Formula; Space group; System; Method; Remark; Result
monoclinic ZrO2; P21/c; interstitial Ar, in the lowest form on its migration path; HSE06; not checked against measurements; "lowest principal value of the force dipole tensor at defect charge q = 0 (positive when it dilates the crystal) 11.4 eV; second-largest principal component of the elastic dipole tensor for charge state 0 (positive if the defect expands the lattice) 15.5 eV; largest eigenvalue of the defect force-dipole tensor at charge 0 (positive when the defect expands the lattice) 16.3 eV"
silicon-I; -; complex formed by substitutional Zn and a Fe interstitial defect, charge -1, spin 3/2, about C3v symmetry, nucleus: Si with 4 Si at 2.35 to 2.39 Å and 1 Fe at 2.80 Å, 2.8 Å from the atom with the most spin, mean of 3 alike; PBEsol on HSE06 geometries; -; spin density integrated over the atom's Voronoi cell -0.007 electrons
aqueous cleavage of the Si-O bond of Si(CH=CH2)(OH)2-OSiH3 (a cluster model of a low-k film or a silane's monolayer) by H3PO4; -; with 3 extra explicit water molecules and 1 M etchant, via an associative route; ωB97M-V/C-PCM//B3LYP-D4; this method missed its lab check; "Gibbs free energy of activation ΔG‡ at 25 °C for the greatest climb from the reactants or any previously reached minimum 83.1 kJ/mol; per-bond log10 TST rate (rate in s⁻¹) for 1 M etchant at T = 25 °C -1.8"
substitutional Mg at a lattice site 0.7 Å below the stepped Mo(321) surface; -; -; RPBE on rescaled rev-vdW-DF2 geometries; the same calculation in rev-vdW-DF2 missed its lab check on pure metals; "E_f(Mg_Mo) with respect to solid Mg and Mo -0.31 eV; seg. energy (ref. like site at depth 4.0 Å, negative favors this site) -1.11 eV"